Computed values

clean (111) surface of copper, reaction Ru(dmbd)(CO)3 → Ru(dmbd)(CO)2* + CO* (Ru(dmbd)(CO)3 = tricarbonyl(2,3-dimethylbutadiene)ruthenium) at a full inhibitor layer of ethanol (bound by EtOH → C2H5O* + ½ H2; 4.7 per nm²), in-plane cell area 1.48 nm² by r2SCAN+rVV10 (remark: not checked against measurements; the inhibitors move aside, over an unknown barrier) → reaction energy (from the separated reactants to the adsorbed products) 0.49 eV
amorphous InGaZnO4, Ga atom (neighbours O at 1.81, 1.82, 1.85 and 1.87 Å; nearest metal Zn at 2.86 Å), defect-free, quenched sample 5 by r2SCAN ΔSCF (remark: not checked against measurements; a learned potential made the glass) → core-level Ga 2p binding-energy shift (relative to its element's mean in the defect-free film) -0.02 eV
polar orthorhombic ZrO2 (space group 29) with cation-site Sr at 3.12% and compensating O vacancies on 1.56% of the O sublattice, (001) film, -2% epitaxial strain, one Zr31SrO63 SQS supercell by r2SCAN+rVV10 → mean Bader charge of Sr 1.59 e, mean Bader charge of Zr 2.68 e, mean Bader charge of O -1.34 e
reaction MoCp(CO)2(NO)* → MoCp(CO)(NO)* + CO* on Mo(321) precovered with 1.8 (Cp) per nm², slab cell with a surface area of 1.67 nm² by harmonic transition-state theory on r2SCAN+rVV10//rev-vdW-DF2 (remark: the same calculation in rev-vdW-DF2 missed its lab check on clean surfaces' barriers; may be too fast, as any rise to the separated fragments isn't counted) → log10 of the reaction probability per collision from the gas (300 °C, if the layer doesn't block it) 0.0
amorphous In-Ga-Zn oxide (In:Ga:Zn = 10:1:1), In atom (bonded to 5 O; 3.22 Å from the defect) at interstitial H (charge -1; as a hydroxyl; nearest metals In at 2.6 Å, In at 2.6 Å, In at 2.8 Å, In at 2.9 Å and In at 3.0 Å) by HSE06 on r2SCAN geometries (remark: such values missed their lab check, which had only other elements; a learned potential made the glass; it may ionize in a larger cell; metals trap two of the electrons, and in HSE06 such forms are almost never as stable as charge +1; includes a lasting rearrangement of the glass) → quadrupole coupling C_Q of ¹¹⁵In 235 MHz
gallium nitride (GaN), substitutional mercury impurity at the gallium site (HgGa), total magnetic moment 2 μB for q = +1 and 1 μB for q = 0 by DD-r2SCAN (remark: from an extrapolated curve; such barriers missed their lab check, and real ones can be far lower) → classical capture barrier from the configuration-coordinate curves (hole capture at charge 0) 0.01 eV
amorphous In-Ga-Zn oxide (In:Ga:Zn = 2:2:1), In atom (neighbours O at 2.16, 2.17, 2.23, 2.25 and 2.34 Å; H at 1.84 Å; nearest metal Ga at 3.19 Å; 1.84 Å from the defect) at interstitial H (charge -1; as H on metal; nearest metals In at 1.8 Å, In at 1.9 Å, Ga at 2.7 Å, Ga at 3.2 Å and In at 3.4 Å) by HSE06 ΔSCF on r2SCAN geometries (remark: not checked against measurements; a learned potential made the glass; usually not the lowest form at this charge; without the cell's charged background, about 0.2 eV higher per unit of positive charge) → core-level In 3d binding-energy shift (relative to its element's mean in the defect-free film) -0.39 eV
amorphous In-Ga-Zn-O (In:Ga:Zn = 4:2:3), O atom (bonded to 1 In and 2 Zn; 3.48 Å from the defect) at an O vacancy (charge 0; the missing O was bonded to 3 In; nearest metals In at 1.6 Å, In at 2.0 Å, In at 2.2 Å, Ga at 3.0 Å and Zn at 3.2 Å) by HSE06 on r2SCAN geometries (remark: such values missed their lab check; a learned potential made the glass) → quadrupole coupling C_Q of ¹⁷O 4.73 MHz
F_O in amorphous In-Zn oxide (In:Zn = 1:3), n-type limit (E_F at the CBM), ½F2 and ½O2 reservoirs, O site with pre-defect bonds Zn–O 1.93, 1.96, 2.19 Å and In–O 2.17 Å by DD-PBE0 (remark: a learned potential made the glass; not checked against measurements; one site in one model) → formation energy (charge +1) -0.93 eV, formation energy (charge -1) 0.32 eV
a free-standing (001) film of 6 cation layers cut from polar orthorhombic (Pca21) ZrO2, polar axis c, 1×2 cell, with 2 × (OH⁻ added on the positive face and H⁺ added on the negative face), doped with 1 Al for Zr and 1 interstitial H per 53 Å² cell, dopants in the outermost cation layer at the polarization's positive face by PBEsol on r2SCAN+rVV10 geometries (remark: not checked against measurements; sensitive to the arrangement of H) → change on doping in the vacuum-level step (polarization's positive face minus polarization's negative face) -0.25 eV
carbon (C) [Fd-3m], chlorine at a substitutional site (ClC), global-minimum configuration found for each charge state by HSE → change in formation energy at a hydrostatic volume change of -1.5% (charge -1, Fermi level at the valence band top) 538 meV, change in formation energy at a hydrostatic volume change of +1.5% (charge -1, Fermi level at the valence band top) -531 meV, change in formation energy at -2% biaxial strain in the (001) plane in the most favourable orientation (charge -1, Fermi level at the valence band top) 928 meV, change in formation energy at +2% biaxial strain in the (001) plane in the most favourable orientation (charge -1, Fermi level at the valence band top) -1807 meV, change in formation energy at -1% strain under uniaxial stress along [110] in the most favourable orientation (charge -1, Fermi level at the valence band top) 117 meV, change in formation energy at +1% strain under uniaxial stress along [110] in the most favourable orientation (charge -1, Fermi level at the valence band top) -650 meV
Ir(111)-(2×2) with 0.25 ML of O in fcc sites, Cl atom (bonded to Ta; Cl-Ta 2.28 Å; one of 2 alike) of intact adsorbed TaCl5, areal coverage of 0.98 per square nanometer by RPBE ΔSCF on r2SCAN+rVV10 geometries (remark: not checked against measurements; at best metastable, as a reacted form is lower; a bond of the surface opens) → core-level Cl 2p3/2 binding-energy shift (relative to Cl bonded to Ta in gaseous TaCl5, 2.32 Å from its heavy neighbour, after adding the adsorbate-free surface's work function) -1.71 eV
Al(Me-amd)(CH3)2 adsorbed on Ru(10-15), Me-amd: N,N'-dimethylacetamidinate by optB88-vdW//rev-vdW-DF2 (remark: the same calculation in rev-vdW-DF2 missed its lab check; some starts fell apart, so it may be short-lived) → adsorption energy (negative if bound) -2.96 eV, formation energy (against Al(s), CH4(g), NH3(g) and H2(g)) 1.33 eV
amorphous SiO2 surface with an OH density of 4.1 nm⁻², Si2Cl6 adsorbed on a full inhibitor layer of (dimethylamino)trimethylsilane (bound by SiMe3(NMe2) + H* → SiC3H9* + C2H7N; 2.8 per nm²), less one molecule per cell,, at a gas pressure of 10 Pa, in a 1.45 nm² simulation cell by transition-state theory on ωB97M-V//r2SCAN+rVV10 (remark: not checked against measurements; one patch of a glass that a learned potential made; the slab has a lower form; with estimated vibrations) → log10 of the equilibrium fractional coverage by the intact molecule, ignoring reactions (400 °C) -8.9
NiCl2 adsorbate on Ni-terminated δ-Ni2Si(100) (lattice axes b < a < c) by detailed balance with unit sticking on optB88-vdW//rev-vdW-DF2 (remark: the same calculation in rev-vdW-DF2 missed its lab check on binding energies) → log10 of the desorption rate constant in s⁻¹ (200 °C) -22.5, log10 of the desorption rate constant in s⁻¹ (300 °C) -15.7, log10 of the desorption rate constant in s⁻¹ (400 °C) -10.9
H-passivated Si(100)-(2×1), each dimer atom bonded to one H, reaction Si-H* + SiMe3(NEt2) → Si-SiMe3* + HNEt2 (ligand exchange on a hydrogen-ended surface), in-plane supercell area 1.18 nm² by rev-vdW-DF2//r2SCAN+rVV10 (remark: not checked against measurements) → activation barrier (from the adsorbed state) 1.17 eV, transition-state energy (relative to the separated reactants) 0.62 eV, reverse barrier (from the adsorbed products) 0.95 eV, overall barrier (largest rise from any state to a later one, desorption included) 1.17 eV
HBr on the clean bixbyite In2O3(111) surface, molecular adsorbate, areal density 0.56 nm⁻² by r2SCAN+rVV10 (remark: at best metastable, as a reacted form is lower in r2SCAN+rVV10) → shortest bond from adsorbate Br to surface In 3.25 Å, largest change in Br-H bond length on adsorption 0.010 Å
single Ru adatom on a coherently strained Cu bilayer on a substrate of Co(0001) by RPBE (remark: not checked against measurements; the added element's arrangement is assumed) → hopping diffusion barrier in the easiest direction 0.051 eV
gaseous Si(NSi2H6), name: (disilylamido)silicon by PBE0-D3(BJ)//ωB97X-D3(BJ) (remark: not checked against measurements) → vertical ionization energy 6.82 eV, adiabatic ionization energy 6.43 eV, vertical electron affinity 0.67 eV, adiabatic electron affinity 0.98 eV, anion vertical detachment energy 1.25 eV
3C-silicon carbide, substitutional nickel impurity at the carbon site (NiC), neutral, defect concentration 1 × 10²⁰ cm⁻³ by PBEsol (partly with r2SCAN force constants) + T-matrix and Boltzmann transport (remark: the same calculation in r2SCAN missed its lab check; may not be converged in the phonon mesh; from a small supercell, whose images affect the defect strongly; the force constants are rough) → lattice thermal conductivity at 300 K (with only the defect's mass change) 250 W/(m K), lattice thermal conductivity at 300 K (with only the defect's force-constant change) 123 W/(m K)
the gas-phase dissociation MoCl(OEt) → Mo(OEt) + Cl by PBE0-D3(BJ)//ωB97X-D3(BJ) (remark: not checked against measurements) → bond dissociation energy at 0 K 4.30 eV
aqueous ligand substitution [TiCl(OH)3(H2O)2] + H⁺ + Cl⁻ → [TiOCl2(H2O)3] + H2O by r2SCAN-D4/SMD//B3LYP-D4 with no outer waters and a literature proton hydration energy (remark: not checked against measurements, and ωB97M-V/SMD's mean absolute error on binding constants is 8.1 log units; a structure keeps a stray imaginary mode) → log10 of the equilibrium constant at 25 °C 5.2
bcc Mo(110) / one sheet of graphene / hcp Ru(0001) junction, listed bottom to top, matched 17:24:18 in surface cells, largest strain 2.6%, twist angles 5° then 29° between close-packed rows of neighbouring layers, using the sheet's zigzag rows by PBEsol + Landauer transport (remark: the same calculation in r2SCAN missed its lab check on sharp joins of pure metals; an idealized interface; a layer is distorted or partly rebuilt) → specific resistance 2.70 fΩ m², mean electron reflection probability (incident from the lower Mo) 75.6 %, mean electron reflection probability (incident from the upper Ru) 82.4 %, Landauer conductance per area 0.2925 ×10¹⁵ S/m²
non-crystalline Si2N2O with functional groups at areal densities of 1.7 nm⁻² (NH2), 3.4 nm⁻² (OH) and 3.4 nm⁻² (NH), etch step (*NH)2(*O)Si(OH) + HF(g) → (*NH)(*O)SiF(OH) + *NH2 (HF breaking the Si-N back bond), 1.18 nm² slab cell, reaction at the Si with starting bonds of 1.62 and 1.66 Å to O and 1.70 and 1.73 Å to N, of which the 1.73 Å one is cleaved by transition-state theory on rev-vdW-DF2//r2SCAN+rVV10 (remark: r2SCAN+rVV10 missed its lab check on barriers; a higher saddle may lie on the way; its edge-sharing tetrahedra may be unusually reactive; one patch of a glass that a learned potential made; one site of one small amorphous model; the surface is metastable, as it has a lower form) → log10 of the rate of crossing the barrier in s⁻¹ (from the gas at 1 Torr, per free site, 250 °C) 0.1, log10 of the rate of crossing the barrier in s⁻¹ (from the gas at 1 Torr, per free site, 600 °C) 0.9, log10 of the rate constant of crossing the barrier in s⁻¹ (from the adsorbed state, 25 °C) -4.6, log10 of the rate constant of crossing the barrier in s⁻¹ (from the adsorbed state, 250 °C) 2.6, log10 of the rate constant of crossing the barrier in s⁻¹ (from the adsorbed state, 600 °C) 6.5